At the RPBE level, tetragonal calcium iridium zinc germanide CaIr$_4$Zn$_2$Ge$_2$ (space group I4/mmm, No. 139) (compare: mixture) shows an electronic band gap from the Hammer–Hansen–Nørskov (RPBE) functional of 0.00 eV.